Computed values

According to HISS, a (100)-oriented Cs₂AuMnBr₆ surface in I4/mmm (film thickness 3.9 Å) has a largest local magnetic moment (spin contribution) of 4.131 μ_B. According to HSE03, the (110) surface of CuMoO4 in Cmcm (9.6 Å film) (remark: doubtful: differences from other cells or methods may come from unequal k-meshes, smearings or other settings) has a largest local magnetic moment (spin contribution) of 0.769 μ_B. At the r2SCAN+D3(BJ)-ATM level, neutral antisite zirconium on the tellurium sublattice (Zr_Te) in a sheet of ZrTe (cell size N_atoms = 36) shows a largest local magnetic moment (spin contribution) of 0.158 μ_B. According to GGA-PBEsol, Ce₄Cu₄O₄Te₃S in I4mm has a largest local magnetic moment (spin contribution) of 0.902 μ_B and an energy of mixing ΔE_mix (reference states: CeCuOTe and CeCuOS, both in space group P4/nmm) of 8.537 meV atom⁻¹. According to HSE06, S substituting for O (next to 2 Hf and 1 W) in Hf2WTiO8 in C2 (1 in 24) (remark: doubtful: the cells may differ in a second way, such as a distortion that only some of them made, so their differences needn't come from the stated change) has a largest local magnetic moment (spin contribution) of 1.085 μ_B. According to HSE06, Fr₂KRuF₆ in Fm3̄m has a largest local magnetic moment (spin contribution) of 0.741 μ_B. At the r2SCAN+rVV10 level, a (110)-oriented CrCu₈ surface in I4/mmm (film thickness 10.8 Å) (remark: doubtful: the result may have an error that comes from the set-up or the analysis) shows a largest local magnetic moment (spin contribution) of 3.447 μ_B. At the HSE12s level, FePd₉Sn₂ in P4/mmm shows a largest local magnetic moment (spin contribution) of 4.073 μ_B. According to r²SCAN, indium at the copper position (In_Cu) in CuBC₄N₄ in P4̄3m (1 out of 4) (remark: doubtful: the result may have an error that comes from the set-up or the analysis) has a largest local magnetic moment (spin contribution) of 0.080 μ_B. According to GGA-PBEsol, a (110)-oriented Pd₅Ni surface in P4/mmm (film thickness 3.8 Å) has a largest local magnetic moment (spin contribution) of 0.977 μ_B. According to r2SCAN+rVV10, InMn2GaO6 in R3 has a largest local magnetic moment (spin contribution) of 4.120 μ_B. According to r²SCAN, a (001)-oriented EuHfS₃ surface in Pnma (film thickness 12.9 Å) has a largest local magnetic moment (spin contribution) of 6.854 μ_B.